cristobalite-like germanium diselenide in I-42d, selenium-site carbon by DD-RSH-CAM => nearest-neighbour C–Se distance, charge state 0 1.81 Å, distance of the C atom from the lattice site, charge 0 0.61 Å, nearest-neighbour C–Se distance, charge state -1 1.87 Å, distance of the C atom from the lattice site, charge -1 1.12 Å, nearest-neighbour C–Se distance, charge state -2 1.87 Å, distance of the C atom from the lattice site, charge -2 0.86 Å
zinc selenide, zinc-site carbon by DD-RSH-CAM (remark: this charge state isn't settled) => nearest-neighbour C–Se distance, charge state -1 1.94 Å, distance of the C atom from the lattice site, charge -1 1.56 Å, nearest-neighbour C–Se distance, charge state -2 1.94 Å, distance of the C atom from the lattice site, charge -2 1.81 Å, nearest-neighbour C–Se distance, charge state -3 1.87 Å, distance of the C atom from the lattice site, charge -3 2.74 Å
α-arsenic triselenide, carbon at an interstitial site by DD-RSH-CAM => nearest-neighbour C–Se distance, charge state +2 1.81 Å, nearest-neighbour C–Se distance, charge state 0 1.76 Å, nearest-neighbour C–Se distance, charge state -1 1.82 Å, nearest-neighbour C–As distance, charge state -2 1.86 Å